Calculated properties

[DFT (PBE)] trigonal ZrVTa₂Ti₂C₆ (P3m1), (0001) plane strained biaxially by -3%: computed band gap Eg = 0.0 eV